First-principles data

formula; case; theory; remark; share of the carriers on layer 1 from the bottom with 0.3×10¹³ electrons per cm²; share of the carriers on layer 2 from the bottom with 0.3×10¹³ electrons per cm²; share of the carriers on layer 1 from the bottom with 1×10¹³ electrons per cm²; share of the carriers on layer 2 from the bottom with 1×10¹³ electrons per cm²; share of the carriers on layer 1 from the bottom with 3×10¹³ electrons per cm²; share of the carriers on layer 2 from the bottom with 3×10¹³ electrons per cm²
a parallel bilayer of MoS2 in AbA BcB stacking; sites lettered from the bottom, anions in capitals, doped by two symmetric gates, carriers at 300 K, atoms held fixed; rev-vdW-DF2 with spin-orbit coupling; not checked against measurements; 0.64; 0.36; 0.62; 0.38; 0.58; 0.42